Calculations on polar Pca2₁ Hf0.5Zr0.5O2 containing Ba on 3.12% of cation sites together with compensating O-site vacancies on 1.56% of O sites (clamped to the polar phase's (001) plane at +3% biaxial strain, in its own lowest orientation, one quasi-random Zr16Hf15BaO63 cell) with DFT (LDA) (remark: not checked against measurements) yield an energy relative to the polar orthorhombic Pca2_1 film of -25.7 meV per formula unit.
With HSE06 on r²SCAN+rVV10 geometries, we obtain for polar Pca2₁ HfO2 containing Gd on 6.25% of cation sites together with compensating O-site vacancies on 1.56% of O sites (clamped to the polar phase's (111) plane at +1% biaxial strain, in its own lowest orientation, one quasi-random Hf30Gd2O63 cell) (remark: not checked against measurements) an energy relative to the polar orthorhombic Pca2_1 film of 0.0 meV per formula unit.
With r²SCAN+rVV10, we obtain for Hf0.5Zr0.5O2, o-phase, Pbca, antipolar (clamped to the polar phase's (101) plane at 0% biaxial strain, in its own lowest orientation, one quasi-random Hf16Zr16O64 cell) (remark: not checked against measurements) an energy relative to the polar orthorhombic Pca2_1 film of -15.7 meV per formula unit.
Calculations on P42/nmc-phase Hf0.5Zr0.5O2 whose cation sites are 6.25% Lu and whose O sites are 1.56% vacant, the vacancies compensating the dopant (clamped to the polar phase's (111) plane at -2% biaxial strain, in its own lowest orientation, one quasi-random Hf15Zr15Lu2O63 cell) with DFT (PBEsol) (remark: the same calculation in r2SCAN+rVV10 missed its lab check; the tetragonal cell is distorted, and is tetragonal only on average) yield an energy relative to the polar orthorhombic Pca2_1 film of 2.0 meV per formula unit.
With HSE06 on r²SCAN+rVV10 geometries, we obtain for monoclinic (P21/c) ZrO2 with Mg on 6.25% of the cation sites and compensating vacancies on 3.12% of the O sites (clamped to the polar phase's (001) plane at +2% biaxial strain, in its own lowest orientation, one quasi-random Zr30Mg2O62 cell) (remark: not checked against measurements) an energy relative to the polar orthorhombic Pca2_1 film of -97.4 meV per formula unit.
Calculations on antipolar orthorhombic (Pbca) HfO2 with Ti on 12.5% of the cation sites (clamped to the polar phase's (001) plane at 0% biaxial strain, in its own lowest orientation, one quasi-random Hf28Ti4O64 cell) with HSE06 on r²SCAN+rVV10 geometries (remark: not checked against measurements) yield an energy relative to the polar orthorhombic Pca2_1 film of -5.5 meV per formula unit.
Calculations on tetragonal (P42/nmc) HfO2 with uncompensated vacancies on 1.56% of the O sites (clamped to the polar phase's (001) plane at 0% biaxial strain, in its own lowest orientation, Hf32O63 cell) with DFT (LDA) (remark: the same calculation in r2SCAN+rVV10 missed its lab check) yield an energy relative to the polar orthorhombic Pca2_1 film of 74.7 meV per formula unit.